* VCo$_2$Ni (No. 123): r²SCAN (remark: metallic, and in good metals electrons carry most of the heat) B/G 1.57, longitudinal wave velocity 6.61 km s⁻¹, transverse sound velocity 3.88 km s⁻¹, mean acoustic wave velocity 4.30 km s⁻¹, Debye temperature θ$_D$ 578 K, glass limit of κ$_{lat}$ 1.6 W/mK
* ScFe$_2$CP (No. 63): r²SCAN (remark: metallic, and in good metals electrons carry most of the heat) B/G 1.66, longitudinal wave velocity 6.94 km s⁻¹, transverse sound velocity 4.01 km s⁻¹, mean acoustic wave velocity 4.45 km s⁻¹, Debye temperature θ$_D$ 577 K, glass limit of κ$_{lat}$ 1.6 W/mK